amorphous InGaZnO4 (a-InGaZnO4), O atom (neighbours Ga at 1.84 Å (which has 4 O), Zn at 1.95 Å (4 O), In at 2.12 Å (4 O); 3.2 Å from the defect) at an O vacancy (charge +1; the missing O was bonded to 1 In and 3 Zn; nearest metals Zn at 2.0 Å, In at 2.1 Å, Zn at 2.2 Å, Zn at 2.5 Å and Zn at 3.4 Å); HSE06 on r2SCAN geometries (remark: a learned potential made the glass; it may ionize in a larger cell; this form is never the stable one in HSE06); net s spin on the atom (in its PAW sphere): 0.006 electrons; net p spin on the atom (in its PAW sphere): 0.052 electrons
amorphous In-Zn oxide (In:Zn = 1:1), In atom (neighbours O at 2.16, 2.19, 2.22, 2.22, 2.25 and 2.31 Å; nearest metal Zn at 3.33 Å; 5.82 Å from the defect) at an O vacancy (charge +1; the missing O was bonded to 4 In; nearest metals In at 1.9 Å, In at 2.2 Å, In at 2.7 Å, In at 2.7 Å and Zn at 3.1 Å); LAK on r2SCAN geometries (remark: a learned potential made the glass; it may ionize in a larger cell; this form is never the stable one in HSE06); net s spin on the atom (in its PAW sphere): 0.003 electrons; net p spin on the atom (in its PAW sphere): 0.001 electrons; net d spin on the atom (in its PAW sphere): 0.000 electrons
amorphous GaZnO_x (Ga/Zn = 1/1), O atom (neighbours Ga at 1.90 Å (which has 4 O), Zn at 1.99 Å (4 O), Zn at 2.00 Å (4 O), Zn at 2.04 Å (3 O); 3.24 Å from the defect) at an O vacancy holding one H (charge 0; as H on metal; the missing O was bonded to 1 Ga and 2 Zn; nearest metals Ga at 1.6 Å, Zn at 1.7 Å, Zn at 2.3 Å, Ga at 3.2 Å and Ga at 3.4 Å); DFT-r2SCAN (remark: a learned potential made the glass; this form is never the stable one in HSE06); net s spin on the atom (in its PAW sphere): 0.003 electrons; net p spin on the atom (in its PAW sphere): 0.041 electrons
amorphous InGaZnO_x (In/Ga/Zn molar ratio 1/2/1), In atom (neighbours O at 2.09, 2.15, 2.55 and 2.64 Å; nearest metal In at 3.14 Å; 2.6 Å from the defect) with the most spin in its sphere at an O vacancy holding one H (charge 0; as H on metal; the missing O was bonded to 1 In and 2 Zn; nearest metals Zn at 1.8 Å, Zn at 1.8 Å, In at 2.6 Å, Ga at 3.3 Å and Ga at 3.7 Å); HSE06 on r2SCAN geometries (remark: a learned potential made the glass; this form is never the stable one in HSE06); net s spin on the atom (in its PAW sphere): 0.287 electrons; net p spin on the atom (in its PAW sphere): 0.067 electrons; net d spin on the atom (in its PAW sphere): 0.002 electrons
amorphous InGaZnO_x (In/Ga/Zn molar ratio 1/3/6), In atom (neighbours O at 2.09, 2.09, 2.16, 2.24, 2.24 and 2.29 Å; nearest metal Ga at 3.02 Å; 4.97 Å from the defect) at an O vacancy holding one H (charge 0; as H on metal; the missing O was bonded to 1 Ga and 2 Zn; nearest metals Ga at 1.7 Å, Zn at 1.8 Å, Zn at 2.2 Å, Zn at 2.6 Å and Ga at 3.2 Å); LAK on r2SCAN geometries (remark: a learned potential made the glass; this form is never the stable one in HSE06); net s spin on the atom (in its PAW sphere): 0.003 electrons; net p spin on the atom (in its PAW sphere): 0.002 electrons; net d spin on the atom (in its PAW sphere): 0.001 electrons
amorphous Ga2O3 (a-Ga2O3), Ga atom (neighbours O at 1.83, 1.86, 1.88 and 1.89 Å; nearest metal Ga at 2.85 Å; 1.79 Å from the defect) at an O vacancy (charge +1; the missing O was bonded to 3 Ga; nearest metals Ga at 1.8 Å, Ga at 1.8 Å, Ga at 1.9 Å, Ga at 3.4 Å and Ga at 3.5 Å); LAK on r2SCAN geometries (remark: a learned potential made the glass; this form is never the stable one in HSE06); net s spin on the atom (in its PAW sphere): 0.000 electrons; net p spin on the atom (in its PAW sphere): 0.002 electrons; net d spin on the atom (in its PAW sphere): 0.006 electrons
amorphous InGaZnO_x (In/Ga/Zn molar ratio 1/3/2), In atom (neighbours O at 2.08, 2.17, 2.21, 2.23, 2.28 and 2.37 Å; nearest metal Zn at 3.11 Å; 6.29 Å from the defect) at an O vacancy holding one H (charge 0; as H on metal; the missing O was bonded to 3 Ga; nearest metals Ga at 1.9 Å, Ga at 1.9 Å, Ga at 2.5 Å, Ga at 3.3 Å and Ga at 3.3 Å); LAK on r2SCAN geometries (remark: a learned potential made the glass; this form is never the stable one in HSE06); net s spin on the atom (in its PAW sphere): 0.002 electrons; net p spin on the atom (in its PAW sphere): 0.000 electrons; net d spin on the atom (in its PAW sphere): 0.000 electrons
amorphous Ga-Zn oxide (Ga:Zn = 1:5), Zn atom (neighbours O at 1.91, 1.98 and 2.05 Å; nearest metal Zn at 2.81 Å; 2.03 Å from the defect) with the most spin in its sphere at an O vacancy holding one H (charge 0; as H on metal; the missing O was bonded to 5 Zn; nearest metals Zn at 2.0 Å, Zn at 2.2 Å, Zn at 2.2 Å, Zn at 2.4 Å and Zn at 2.4 Å); LAK on r2SCAN geometries (remark: a learned potential made the glass; it may ionize in a larger cell; this form is never the stable one in HSE06); net s spin on the atom (in its PAW sphere): 0.077 electrons; net p spin on the atom (in its PAW sphere): 0.060 electrons; net d spin on the atom (in its PAW sphere): 0.004 electrons
amorphous InZnO_x (In/Zn = 2/1), In atom (neighbours O at 2.09, 2.10, 2.17, 2.22, 2.23 and 2.62 Å; nearest metal Zn at 2.97 Å; 5.44 Å from the defect) at an O vacancy (charge +1; the missing O was bonded to 2 In and 2 Zn; nearest metals In at 1.8 Å, Zn at 2.3 Å, Zn at 2.6 Å, In at 2.6 Å and Zn at 3.3 Å); HSE06 on r2SCAN geometries (remark: a learned potential made the glass; it may ionize in a larger cell; this form is never the stable one in HSE06); net s spin on the atom (in its PAW sphere): 0.002 electrons; net p spin on the atom (in its PAW sphere): 0.000 electrons; net d spin on the atom (in its PAW sphere): 0.000 electrons
amorphous InGaZnO_x (In/Ga/Zn molar ratio 10/1/1), In atom (neighbours O at 2.01, 2.11, 2.11 and 2.19 Å; nearest metal In at 3.05 Å; 2.18 Å from the defect) with the most spin in its sphere at an O vacancy (charge +1; the missing O was bonded to 4 In; nearest metals In at 2.2 Å, In at 2.2 Å, In at 2.3 Å, In at 2.3 Å and In at 3.4 Å); DFT-r2SCAN (remark: a learned potential made the glass; it may ionize in a larger cell; this form is never the stable one in HSE06); net s spin on the atom (in its PAW sphere): 0.048 electrons; net p spin on the atom (in its PAW sphere): 0.041 electrons; net d spin on the atom (in its PAW sphere): 0.007 electrons
amorphous Ga-Zn oxide (Ga:Zn = 5:1), Zn atom (neighbours O at 1.97, 1.98, 1.99, 2.20 and 2.33 Å; nearest metal Ga at 2.90 Å; 4.15 Å from the defect) at an O vacancy holding one H (charge 0; as H on metal; the missing O was bonded to 2 Ga and 1 Zn; nearest metals Ga at 1.7 Å, Ga at 1.8 Å, Zn at 2.4 Å, Ga at 2.9 Å and Ga at 3.1 Å); DFT-r2SCAN (remark: a learned potential made the glass; this form is never the stable one in HSE06); net s spin on the atom (in its PAW sphere): 0.002 electrons; net p spin on the atom (in its PAW sphere): 0.002 electrons; net d spin on the atom (in its PAW sphere): 0.002 electrons
amorphous In-Ga oxide (In:Ga = 1:2), Ga atom (neighbours O at 1.89, 1.91, 1.92, 1.95 and 1.96 Å; nearest metal Ga at 2.93 Å; 4.8 Å from the defect) at an O vacancy (charge +1; the missing O was bonded to 1 In and 3 Ga; nearest metals Ga at 1.8 Å, Ga at 1.8 Å, Ga at 2.3 Å, In at 2.8 Å and Ga at 3.1 Å); LAK on r2SCAN geometries (remark: a learned potential made the glass; this form is never the stable one in HSE06); net s spin on the atom (in its PAW sphere): 0.002 electrons; net p spin on the atom (in its PAW sphere): 0.002 electrons; net d spin on the atom (in its PAW sphere): 0.001 electrons